Simulation summary

## gallium zinc oxide (amorphous, 1 Ga per 2 Zn), Zn atom (with a share of the trapped electrons; neighbours O at 1.94, 2.11 and 2.26 Å; nearest metal Zn at 2.37 Å; 3.62 Å from the defect) at interstitial H (charge -1; as a hydroxyl; nearest metals Ga at 2.3 Å, Zn at 2.4 Å, Ga at 2.6 Å, Ga at 2.7 Å and Zn at 2.8 Å)
r2SCAN results
remark: such values missed their lab check; a learned potential made the glass; it may ionize in a larger cell; metals trap two of the electrons, and in HSE06 such forms are almost never as stable as charge +1
⁶⁷Zn C_Q: -20.5 MHz
η$_{Q}$: 0.66